Calculated properties

barium tetraphosphate (Ba3P4O13) (P-1, No. 2), holes in the valence band | r2SCAN + SOC (remark: The holes are so heavy that they may hop rather than move in bands, which the calculation assumes) | Seebeck coefficient S at T = 600 K and doping concentration 1e+18 cm⁻³: 775 μV K⁻¹ | Seebeck coefficient S at T = 600 K and doping concentration 1e+19 cm⁻³: 577 μV K⁻¹ | Seebeck coefficient S at T = 600 K and doping concentration 1e+20 cm⁻³: 378 μV K⁻¹ | Seebeck coefficient S at T = 600 K and doping concentration 1e+21 cm⁻³: 180 μV K⁻¹
AgLa2P2O (C2/m, No. 12) | HSE06 + SOC | undoped Seebeck coefficient along the third-best conducting direction at room temperature: -138 μV K⁻¹ | undoped Seebeck coefficient along the third-best conducting direction at 600 K: -64 μV K⁻¹ | undoped Seebeck coefficient along the third-best conducting direction at 900 K: -69 μV K⁻¹
gallium niobate (GaNbO4) (P2/c, No. 13), holes in the valence band | r2SCAN + SOC | Seebeck coefficient S at room temperature and doping concentration 1e+18 cm⁻³: 754 μV K⁻¹ | Seebeck coefficient S at room temperature and doping concentration 1e+19 cm⁻³: 556 μV K⁻¹ | Seebeck coefficient S at room temperature and doping concentration 1e+20 cm⁻³: 360 μV K⁻¹ | Seebeck coefficient S at room temperature and doping concentration 1e+21 cm⁻³: 178 μV K⁻¹
BiInS2 (C2/m) | r2SCAN+rVV10 | Δa/a (%) per 1% ΔV/V: 0.24 | percentage b-axis strain at 1% volumetric strain: 0.27 | percent change in lattice parameter c per 1% change in volume: 0.50
ordered Mg0.125Cd0.875Te (F-43m, No. 216) | r2SCAN+rVV10 | root-mean-square displacement of Mg along one axis at 298 K: 0.150 Å | root-mean-square displacement of Cd along one axis at 298 K: 0.160 Å | root-mean-square displacement of Te along one axis at 298 K: 0.139 Å
LaIrAs (I41md) | r2SCAN | a-axis resistivity at room temperature: 110 μΩ·cm | ρc(300 K): 120 μΩ·cm
Hg2Ag2BaO4 (P4/nbm, No. 125) | r2SCAN + SOC | undoped thermopower at 900 K with ∇T along a: -603 μV K⁻¹ | Seebeck coefficient Sc of the undoped material at 900 K: -494 μV K⁻¹
AlPtTa (F-43m, No. 216), at 600 K | r2SCAN | lattice thermal conductivity (kL): 26 W m⁻¹ K⁻¹ | lattice thermal conductivity without isotope scattering: 26 W m⁻¹ K⁻¹ | lattice thermal conductivity at a crystallite size of 100 nm: 14 W m⁻¹ K⁻¹ | lattice heat diffusivity: 12 mm²/s | volumetric specific heat at constant volume: 2.21 MJ/(m³ K) | heat-capacity-weighted anharmonic phonon linewidth as a percentage of frequency: 0.48